DFT results

monoclinic Pb$_{2}$ZnHgTe$_{4}$ (P2/m) (external pressure of 6 GPa) was studied in DFT-r2SCAN, where its maximum distance from Hg to its first-shell neighbors equals 2.971 Å and its dilatation ΔV/V equals -9.529 %.
monoclinic Tl$_{3}$Ga$_{5}$C$_{6}$ (Pm) was studied in PET-MAD-S 1.6 (machine-learned potential), where its ΔE$_{f}$ equals 1.0 eV per atom.
tetragonal VNi (I4$_{1}$/amd) was studied in r2SCAN+rVV10, where its DOS within ~0.2 eV of E$_{F}$ equals 0.833 states/eV per atom, its mean magnitude of the group velocity on the Fermi surface equals 2.812 10⁵ m/s, its DOS spin polarization near E$_{F}$ equals 33.07 %, its highest spin moment of any atom equals 1.130 μB and its total energy with respect to the CsCl structure type equals -62.65 meV per atom.
orthorhombic YScAl$_{4}$ (Pmma) was studied in DFT-r2SCAN, where its volume per atom equals 19 Å³/atom.
cubic Li$_{2}$NiIn (F$\bar{4}$3m) was studied in DFT-PBEsol, where its DOS within ~0.2 eV of E$_{F}$ equals 0.463 states/eV per atom, its mean magnitude of the group velocity on the Fermi surface equals 6.812 10⁵ m/s, its Hill shear modulus equals 29.56 GPa, its VRH-averaged elastic modulus E equals 76.93 GPa, its second-order elastic constant C$_{11}$ equals 82.70 GPa and its second-order elastic constant C$_{12}$ equals 55.40 GPa.
Within DFT-PBEsol, tetragonal Rb$_{2}$SnClBr$_{5}$ (I4mm) is found to have a strong optical absorption onset E$_{onset}$ at 10 μm⁻¹ of 4.978 eV, a reflectivity at 589 nm of 13.89 %, a n at 589 nm of 2.173, an absorption index k at 589 nm of 0.162, a n at 193 nm of 2.172 and an absorption index k at 193 nm of 0.898.
Within DFT-HSE06, orthorhombic YNiCu (Pmma) (biaxially strained by -1% in the (100) plane) is found to have a volume per atom of 18 Å³/atom.
Within mBEEF, monoclinic NiPtIn$_{3}$ (P2/m) is found to have a DOS within ~0.2 eV of E$_{F}$ of 0.263 states/eV per atom.
cubic BaVSe$_{3}$ (Pm$\bar{3}$m) was studied in DFT-r2SCAN, where its density equals 5.617 g cm⁻³, its mean NN distance equals 2.712 Å, its cell length a equals 5.009 Å and its average nearest-neighbor distance at the 2-coordinate Se site equals 2.505 Å.
Within DFT-HSE06, Pb3SrTa2O9 (P-3m1) is found to have a volume per atom of 16 Å³/atom.
trigonal Fe$_{2}$Co$_{3}$ (P3m1) (uniaxially strained by -1% along [0001]) was studied in DFT-r2SCAN, where its volume per atom equals 11 Å³/atom.
InGaAl5Sb7 (R3m) was studied in r2SCAN+SOC, where its orientationally averaged effective hole mass (harmonic average) equals 0.173 m₀.